Calculated properties

1. Sr_i in amorphous SiO2, mean over cells' lowest sites: DD-PBE0 on r2SCAN geometries (remark: not checked against measurements; a learned potential made the glass) (2+/0) CTL above the VBM 6.99 eV
2. interstitial Co inside the layer in free-standing monolayer 1T-PtSe2: HSE06 hybrid DFT (remark: such values missed their lab check) (0/1-) CTL above the VBM 1.38 eV, (0/1-) CTL below the CBM 0.60 eV, absolute (0/-1) transition level (vacuum level = 0) -4.75 eV
3. zinc-blende SiGe, B(i), an ordered alloy, net spin 1 μB at charge 0 and 0 μB at charge -1, in a metastable form at charge 0: DD-r2SCAN (remark: one charge is never the lowest (negative U)) (0/1-) CTL above the VBM 0.48 eV, (0/1-) CTL below the CBM 0.62 eV
4. orthorhombic GeAsSe (space group No. 52), B(Se): r2SCAN+rVV10 with HSE06 band edges (1+/0) CTL above the VBM 0.37 eV, (1+/0) CTL below the CBM 1.90 eV, (0/1-) CTL above the VBM 1.23 eV, (0/1-) CTL below the CBM 1.04 eV
5. θ-aluminum(III) oxide, N(O), in its lowest form at each charge: DD-r2SCAN (remark: not checked against measurements) (1+/0) CTL above the VBM 2.11 eV, pressure derivative of the (+1/0) level position above the valence-band maximum -8 meV/GPa, pressure derivative of the (+1/0) level depth below the conduction-band minimum 53 meV/GPa
6. 4H-SiC (space group P63mc), interstitial Ru, in its lowest form at each charge: DD-r2SCAN (remark: not checked against measurements) (2+/1+) CTL above the VBM 2.20 eV, pressure derivative of the (+2/+1) level position above the valence-band maximum 13 meV/GPa, pressure derivative of the (+2/+1) level depth below the conduction-band minimum -10 meV/GPa
7. indium mononitride, P(i): HSE06 + a hydrogenic model with r2SCAN's band mass (remark: an unsure finite-size correction; a lower state may be missing; the guest may have taken a host atom's site; this method missed its lab check) (5+/4+) CTL above the VBM 0.55 eV, (5+/4+) CTL below the CBM 0.13 eV
8. rhombohedral germanium(II) telluride, Ga(Ge): HSE06 + a hydrogenic model with r2SCAN's band mass (remark: spin-orbit coupling matters here, and is left out; this method missed its lab check) (0/1-) CTL above the VBM 0.00 eV, (0/1-) CTL below the CBM 0.73 eV
9. intralayer C interstitial in free-standing monolayer 1T-SnS2: r2SCAN+rVV10+SOC (remark: depends on the cell's size; the same atoms are lower as another defect; such values missed their lab check) (1+/0) CTL above the VBM 1.40 eV, (1+/0) CTL below the CBM 0.56 eV, absolute (+1/0) transition level (vacuum level = 0) -5.71 eV, (0/1-) CTL above the VBM 2.09 eV, (0/1-) CTL below the CBM -0.13 eV, absolute (0/-1) transition level (vacuum level = 0) -5.03 eV
10. 2H-MoS2 (space group P63/mmc), Pt on Mo's site: G0W0 from r2SCAN + r2SCAN+rVV10 relaxation energies (remark: spin-orbit coupling matters here, and is left out; less sure for a partly filled d or f shell; a charge may not be stable; a doubtful quasiparticle; not converged with the cell's size; not checked against measurements) (1-/2-) CTL above the VBM 1.38 eV
11. aluminium nitride, Ge(N), net spin 2 μB at charge +3 and 3 μB at charge +2: DD-r2SCAN (remark: one charge is never the lowest (negative U)) (3+/2+) CTL above the VBM 1.35 eV, (3+/2+) CTL below the CBM 5.30 eV
12. C-on-B substitutional defect paired with a neighbouring H adatom in unsupported monolayer h-BN: dielectric-dependent range-separated hybrid r2SCAN (remark: one charge is never the lowest in HSE06 (negative U); such values missed their lab check) (1+/0) CTL above the VBM 0.51 eV, absolute (+1/0) transition level (vacuum level = 0) -7.33 eV
13. an extra Cu atom in hydrogenated amorphous silicon carbonitride (SiCN:H) with 39% H, mean over cells' lowest sites: r2SCAN meta-GGA (remark: not checked against measurements; the glass is a bond-switching model) (1+/1-) CTL above the VBM 1.86 eV
14. 1T-hafnium(IV) sulfide (space group No. 164), Ta(i): HSE06 hybrid DFT (remark: a lower state may be missing; spin-orbit coupling matters here, and is left out; a less sure level; less sure for a partly filled d or f shell; this method missed its lab check) (3+/2+) CTL above the VBM 1.11 eV, (3+/2+) CTL below the CBM 0.73 eV, (2+/1+) CTL above the VBM 1.43 eV, (2+/1+) CTL below the CBM 0.40 eV
15. monoclinic hafnium zirconate (space group No. 7), Mn(Hf), net spin 3 μB at charge 0 and 4 μB at charge -1: DD-r2SCAN (0/1-) CTL above the VBM 2.08 eV, (0/1-) CTL below the CBM 4.25 eV
16. interstitial O in amorphous In-Zn oxide (In:Zn = 1:5), at a site where it rests at charge 0 as a peroxide ion, with O bonded to Zn at 1.96 Å, Zn at 2.01 Å, Zn at 2.17 Å, and O bonded to Zn at 2.05 Å, In at 2.20 Å: HSE06 (relaxed in HSE06) (remark: a learned potential made the glass; not checked against measurements, and a related check on crystals missed; one site in one model) (0/2-) CTL above the VBM 1.41 eV
17. diamond (carbon), substitutional vanadium atom, in its lowest form at each charge: HSE06 hybrid DFT (1+/0) CTL above the VBM 1.36 eV, pressure derivative of the (+1/0) level position above the valence-band maximum 8 meV/GPa, pressure derivative of the (+1/0) level depth below the conduction-band minimum -3 meV/GPa
18. gallium mononitride, Ta(i): DD-RSH-CAM (remark: a lower state may be missing; spin-orbit coupling matters here, and is left out; less sure for a partly filled d or f shell; an unsure finite-size correction; the guest may have taken a host atom's site; this method missed its lab check) (5+/3+) CTL above the VBM 1.20 eV, (5+/3+) CTL below the CBM 2.43 eV
19. N2-for-Se substitution in a suspended 2H-WSe2 monolayer: rev-vdW-DF2 (remark: the same atoms are lower as another defect; such values missed their lab check) (1-/2-) CTL above the VBM 2.12 eV, (1-/2-) CTL below the CBM -0.52 eV, absolute (-1/-2) transition level (vacuum level = 0) -3.19 eV
20. magnesium monoxide, Zn(Mg), in its lowest form at each charge: DD-r2SCAN (remark: not checked against measurements) (1+/0) CTL above the VBM 0.80 eV, pressure derivative of the (+1/0) level position above the valence-band maximum 0 meV/GPa, pressure derivative of the (+1/0) level depth below the conduction-band minimum 65 meV/GPa
21. rutile SnO2 (space group P42/mnm), interstitial Mo: DD-RSH-CAM (remark: a lower state may be missing; less sure for a partly filled d or f shell; an unsure finite-size correction; the host's gap may be too wide; the guest may have taken a host atom's site; this method missed its lab check) (6+/5+) CTL above the VBM 0.90 eV, (6+/5+) CTL below the CBM 3.24 eV
22. polar orthorhombic hafnium(IV) oxide (space group No. 29), Si(Hf)-Si(Hf) pair, in its lowest form at each charge: DD-r2SCAN (remark: its two charges lie on unlike sites or axes; not checked against measurements) (0/2-) CTL above the VBM 5.07 eV, pressure derivative of the (0/-2) level position above the valence-band maximum 59 meV/GPa, pressure derivative of the (0/-2) level depth below the conduction-band minimum -47 meV/GPa
23. beta-Si3N4 (space group P63/m), Sb on N's site, in its lowest form at each charge: r2SCAN meta-GGA (remark: its two charges lie on unlike sites or axes; not checked against measurements) (2+/0) CTL above the VBM 1.28 eV, pressure derivative of the (+2/0) level position above the valence-band maximum -15 meV/GPa, pressure derivative of the (+2/0) level depth below the conduction-band minimum 29 meV/GPa
24. Rh_i in amorphous SiO2, mean over cells' lowest sites: DD-PBE0 on r2SCAN geometries (remark: not checked against measurements; a learned potential made the glass) (3+/2+) CTL above the VBM 0.84 eV, (2+/1+) CTL above the VBM 3.14 eV, (1+/0) CTL above the VBM 6.81 eV, (0/1-) CTL above the VBM 7.79 eV
25. zinc-blende ZnSe (space group F-43m), B on Se's site: HSE06 hybrid DFT (remark: the host's gap may be too narrow) (1+/0) CTL above the VBM 0.71 eV, (1+/0) CTL below the CBM 1.72 eV, (0/1-) CTL above the VBM 1.13 eV, (0/1-) CTL below the CBM 1.29 eV, (1-/2-) CTL above the VBM 1.90 eV, (1-/2-) CTL below the CBM 0.52 eV [observed: ZnSe (F-43m): defect level below the conduction band = 25.6 meV (for B, donor)]
26. LiNbO3-type lithium metatantalate, W(Ta): r2SCAN with HSE06 band edges (remark: spin-orbit coupling matters here, and is left out; less sure for a partly filled d or f shell; a charge may not be stable; the host's gap is unsure) (0/1-) CTL above the VBM 4.44 eV, (0/1-) CTL below the CBM 1.00 eV, (1-/2-) CTL above the VBM 4.67 eV, (1-/2-) CTL below the CBM 0.77 eV
27. N on O's site in amorphous Ga-Zn oxide (Ga:Zn = 1:1), at an O site originally bonded to Ga at 1.80 Å, Ga at 1.83 Å, Zn at 1.95 Å: r2SCAN meta-GGA (remark: a learned potential made the glass; not checked against measurements, and a related check on crystals missed; one site in one model) (1+/1-) CTL above the VBM 0.93 eV
28. ZnTe (space group F-43m), Co on Zn's site: r2SCAN+rVV10 with HSE06 band edges (remark: spin-orbit coupling matters here, and is left out; less sure for a partly filled d or f shell; this method missed its lab check) (0/1-) CTL above the VBM 1.42 eV, (0/1-) CTL below the CBM 0.90 eV
29. monoclinic zirconium(IV) oxide (space group No. 14), Al(Zr), net spin 2 μB at charge +1 and 1 μB at charge 0: DD-r2SCAN (remark: the same atoms are lower as another defect; the host itself traps this carrier about as well) (1+/0) CTL above the VBM 0.99 eV, (1+/0) CTL below the CBM 5.02 eV
30. a vacancy of S in free-standing monolayer GaS: dielectric-dependent range-separated hybrid r2SCAN (remark: such values missed their lab check) (1-/2-) CTL above the VBM 3.88 eV, (1-/2-) CTL below the CBM 0.41 eV, absolute (-1/-2) transition level (vacuum level = 0) -3.45 eV
31. rutile (titanium(IV) oxide), N(O): HSE06 hybrid DFT (remark: an unsure finite-size correction; the host's gap is unsure; not checked against measurements) (5+/4+) CTL above the VBM 1.31 eV, (5+/4+) CTL below the CBM 2.09 eV
32. elemental silicon, Cu(i)-C(Si) pair, net spin 0 μB at charge +1 and 1 μB at charge 0: r2SCAN meta-GGA (remark: one charge is never the lowest (negative U); the pair isn't bound at some charges; this method missed its lab check) (1+/0) CTL above the VBM 0.63 eV, (1+/0) CTL below the CBM 0.15 eV